compound  case  method  remark  result
isolated slab with 5 metal-atom layers built from bulk P42/nmc ZrO2 in the (101) orientation  indexed on a 3.6 × 3.6 × 5.2 Å cell, with 1 × (O added as a peroxide) on each face per 45 Å² cell  one-shot HSE06 on r2SCAN+rVV10 orbitals and geometries  this method missed its lab check; the k-mesh can miss a band edge  ionisation energy I from bulk E_v (mean of top and bottom faces) 8.91 eV
free-standing (001)-oriented anatase TiO2 film (I41/amd, 4 cation layers thick)  bare  one-shot HSE06 on r2SCAN+rVV10 orbitals and geometries  this method missed its lab check; the k-mesh can miss a band edge  ionisation energy I from bulk E_v (mean of top and bottom faces) 7.93 eV
freestanding (011)-oriented Hf0.5Zr0.5O2 thin film 8 cation layers thick, cut from the ferroelectric orthorhombic Pca2_1 phase  polar axis c, Hf and Zr in alternate planes, with 1 × (OH⁻ added on the positive face and H⁺ added on the negative face) per 37 Å² cell  one-shot HSE06 on r2SCAN+rVV10 orbitals and geometries  not checked against measurements; sensitive to the arrangement of H; the k-mesh can miss a band edge  ionization energy at the positive polar face 7.78 eV; ionization energy of the negative polar surface 6.53 eV; electron affinity of the positive polar surface 2.62 eV; EA (negative polar face) 1.37 eV; computed electronic band gap (counting any surface states) 5.2 eV
free-standing (001) slab of monoclinic (P21/c) HfO2 with 6 cation layers  with 2 × (O replaced by NH) on each face per 26 Å² cell  one-shot HSE06 on r2SCAN+rVV10 orbitals and geometries  this method missed its lab check; sensitive to the arrangement of H; the k-mesh can miss a band edge  ionisation energy I from bulk E_v (mean of top and bottom faces) 6.57 eV